At the HSE06 hybrid DFT level, a Bi dopant on a Ge site in Sc4Ge2O (space group I4/mmm) (site fraction 1/10) shows a substitution energy of 0.42 eV. At the PBEsol0 level, stannite-type Cu2HgSnTe4 shows a theoretical widest gap near the Fermi level of 1.159 eV and a theoretical gap between filled and empty levels of 1.159 eV. At the DFT (PBEsol) level, MgZrO3 (space group R-3) shows a theoretical band gap of 4.57 eV. According to r2SCAN meta-GGA, Ti4WRh3 (space group P4/mmm) has a lattice constant a of 3.129 Å, a lattice constant c of 12.31 Å, a density of 9.427 g/cm³, a mean distance to the nearest neighbour of 2.668 Å and a mean distance from W to its 8 nearest neighbours of 2.692 Å.